1. the aqueous cleavage of the In-O bond of In(OH)2(H2O)-OSi(OH)3 (a cluster model of a silicate of In) by F⁻, 3 further explicit waters, etchant at 1 mol/L, a path on which the metal first binds the new group: r2SCAN-D4/SMD//B3LYP-D4 (remark: this method missed its lab check; the change with temperature is unreliable; the metal has fewer neighbors than in many solids, so may react far more easily than its film; the metal may hold too few waters; ωB97M-V's barriers on metals are below measured ones; forms with a further bridge, which can be much lower, were left out) log10 of the Eyring rate per bond in s⁻¹ (80 °C, 1 mol/L of etchant) 7.6
2. the aqueous cleavage of the W-O bond of WO2(OH)-OWO2OH (a cluster model of WO3) by OH⁻, 4 further explicit waters, etchant at 1 mol/L, hydrolysis: ωB97M-V/C-PCM//B3LYP-D4 (remark: this method missed its lab check; the change with temperature is unreliable; the metal has fewer neighbors than in many solids, so may react far more easily than its film; the metal may hold too few waters; ωB97M-V's barriers on metals are below measured ones; forms with a further bridge, which can be much lower, were left out) log10 of the Eyring rate per bond in s⁻¹ (80 °C, 1 mol/L of etchant) 3.8
3. reaction of the OH⁻ anion with Si(NH2)3–CH2SiH3 (model compound for SiCN) that cleaves the Si–C linkage in water, associative attack at 1 molar etchant, with 3 more water molecules included explicitly: r2SCAN-D4/SMD//B3LYP-D4 (remark: this method missed its lab check; the change with temperature is unreliable) log10 of the Eyring rate per bond in s⁻¹ (80 °C, 1 mol/L of etchant) -3.4
4. the aqueous cleavage of the In-O bond of In(OH)2(H2O)-OSn(OH)3 (a cluster model of an oxide of In, Ga, Zn or Sn, such as IGZO or ITO) by H3PO4, 3 further explicit waters, etchant at 1 mol/L, a path on which the metal first binds the new group: PBE0-D3(BJ)/SMD//B3LYP-D4 (remark: this method missed its lab check; the change with temperature is unreliable; the metal has fewer neighbors than in many solids, so may react far more easily than its film; the metal may hold too few waters; ωB97M-V's barriers on metals are below measured ones; forms with a further bridge, which can be much lower, were left out) log10 of the Eyring rate per bond in s⁻¹ (80 °C, 1 mol/L of etchant) 7.4, log10 of the Eyring rate per bond in s⁻¹ (160 °C, 1 mol/L of etchant) 8.3
5. H3O⁺-mediated Si–C bond hydrolysis in SiF3–CH3 (low-k SiCOH cluster model) in aqueous solution, associative attack at 1 molar etchant, with 3 more water molecules included explicitly: DLPNO-CCSD(T)/CBS//B3LYP-D4 plus ωB97M-V/SMD solvation (remark: this method missed its lab check; the change with temperature is unreliable; probably too high, as the hydronium must stay beside the bond) log10 of the Eyring rate per bond in s⁻¹ (80 °C, 1 mol/L of etchant) -18.3, log10 of the Eyring rate per bond in s⁻¹ (160 °C, 1 mol/L of etchant) -14.5
6. aqueous reaction in which water splits the Si-O bond of the Zr-silicate cluster Si(OH)3-OZr(OH)3, associative reaction in pure water with 3 more waters included explicitly: PBE0-D3(BJ)/SMD//B3LYP-D4 (remark: this method missed its lab check; the change with temperature is unreliable; the metal has fewer neighbors than in many solids, so may react far more easily than its film; the metal may hold too few waters; forms with a further bridge, which can be much lower, were left out) log10 of the Eyring rate per bond in s⁻¹ (80 °C, in pure water) 0.9, log10 of the Eyring rate per bond in s⁻¹ (160 °C, in pure water) 2.8
7. Hf–O bond cleavage in Hf(OH)2F-OHf(OH)3 (a cluster model of HfO2) by HCl in aqueous solution, with 3 extra waters treated explicitly, 1 mol L⁻¹ preassembled etchant, metal first coordinates the incoming group: ωB97M-V/C-PCM//B3LYP-D4 (remark: this method missed its lab check; the change with temperature is unreliable; the metal has fewer neighbors than in many solids, so may react far more easily than its film; the metal may hold too few waters; ωB97M-V's barriers on metals are below measured ones; forms with a further bridge, which can be much lower, were left out) log10 of the Eyring rate per bond in s⁻¹ (80 °C, 1 mol/L of preassociated etchant) 2.6
8. the aqueous cleavage of the Si-N bond of Si(NH2)2-NH in the ring Si(NH2)2NH(SiH2NH)2 (a cluster model of silicon nitride) by acid hydrolysis with H3O⁺, 3 further explicit waters, etchant at 1 mol/L, associative path: LC-ωPBE-D3(BJ)/SMD//B3LYP-D4 (remark: this method missed its lab check; the change with temperature is unreliable; probably overstates the barrier, as another protonated group would leave first; another path, with a much lower barrier, may be taken instead; ωB97M-V's Si-N barriers are far below those from measured etch rates) log10 of the Eyring rate per bond in s⁻¹ (80 °C, 1 mol/L of etchant) 3.1, log10 of the Eyring rate per bond in s⁻¹ (160 °C, 1 mol/L of etchant) 4.6